Calculated properties

[PBEsol] Ca2Pd2In3, (110) film, about 8 Å thick (on the ordered crystal's own axes): calculated energy gap = 0.00 eV
[HSE06] Co₅Fe (010) surface (space group Cmmm), 10.5-Å-thick slab: calculated energy gap = 0.00 eV
[r2SCAN] RhFe₂Zr₃ (110) surface (space group P4/mmm), 9.0-Å-thick slab: calculated energy gap = 0.00 eV
[HSE06] Hg₃BeTe₄ (space group I4̄2m): calculated energy gap = 0.86 eV
[LAK] MgSbSe₂Br (space group C2/m): calculated energy gap = 2.07 eV
[r2SCAN] EuFCl (space group P4/nmm): calculated energy gap = 1.07 eV
[HSE06] SnInSe₃ (001) surface (space group P1̄), 14.4-Å-thick slab: calculated energy gap = 0.00 eV
[PBEsol] CuAgCo₂ (112̄0) surface (space group R3m), 6.5-Å-thick slab: calculated energy gap = 0.00 eV
[GW (G0W0 from r²SCAN)] cotunnite PbCl2 (space group Pnma), (001) surface, 10.0 Å film: calculated energy gap = 4.82 eV; vs measured: bulk PbCl2 (orthorhombic, Pnma): band gap 4.88 eV (298 K)
[r²SCAN+SOC] Ba4Al (space group I4/m): calculated energy gap = 0.00 eV
[HISS+SOC] ordered Ga₀.₅Al₀.₅Sb (110) surface (space group I4̄2d), 17.4-Å-thick slab: calculated energy gap = 1.19 eV
[r2SCAN] ReRb₂Cl₆ (111) surface (space group Fm3̄m), 23.0-Å-thick slab (remark: not the ground state): calculated energy gap = 1.84 eV